Task: estimate the r2SCAN, against HSE06's band edges result for the P_i defect in zinc blende AlP.
Answer: donor ionisation energy (EC − ED) 0.98 eV, defect acceptor level above the valence band edge 1.45 eV and deepest defect energy level (above the VBM or below the CBM, whichever is closer) 0.98 eV

Task: estimate the r2SCAN+rVV10 result for K2AgTaTe4 in Fddd.
Answer: calculated density 5.09 g/cm^3, signed distance to the hull of all other phases (positive above) -4 meV atom⁻¹ and atomization energy per atom 3.63 eV per atom

Q: What does r²SCAN give for monoclinic Ti6N5 in #12?
A: The Wulff shape elongation is 1, the flatness of the Wulff polyhedron is 1.043, the surface area fraction of the dominant form on the equilibrium crystal shape is 34 %, the average surface energy γ_avg of the Wulff particle is 1.65 J/m2, the formation energy of a 5 nm nanoparticle is -1.669 eV per atom and the Wulff crystal sphericity is 0.81.

Task: estimate the HSE result for galenobismutite (PbBi2S4).
Answer: computed min. direct gap 1.64 eV and computed fundamental gap including spin–orbit effects 1.07 eV

Task: estimate the r²SCAN result for Ba2MnGe2OS6 in P-421m.
Answer: computed band gap 2.36 eV

Task: estimate the r²SCAN result for triclinic Pm16TeSe7O48 in #2 (remark: 4f moments left out).
Answer: total magnetic moment per atom 0.00 Bohr magnetons per atom

Q: What does r²SCAN give for monoclinic Tl2CdTe2 in #14?
A: The formation energy is -0.42 eV per atom.

Q: What does HSE give for trigonal Ba3Si6O9N4 in #143?
A: The atomic volume is 14.1 Å³ per atom.

Task: estimate the r2SCAN+rVV10 result for Zn5Te4Se in Imm2.
Answer: atomic volume 26.9 Å³ per atom

Q: What does r²SCAN give for Co3AgN in Pm-3m?
A: The formation energy is 0.10 eV per atom.

Q: What does r2SCAN+rVV10 give for hexagonal Y10Ga3Si3 in #189?
A: The Wulff shape elongation is 1, the flatness of the Wulff polyhedron is 1.13, the surface area fraction of the dominant form on the equilibrium crystal shape is 34 %, the average surface energy γ_avg of the Wulff particle is 1.369 J/m2, the formation energy of a 5 nm nanoparticle is -0.433 eV per atom and the Wulff crystal sphericity is 0.98.

Q: What does r²SCAN give for tetragonal CaIrGe3(001) surface in #107 (slab: large)?
A: The hydrogen adsorption energy calculated with the r²SCAN functional is -0.657 eV.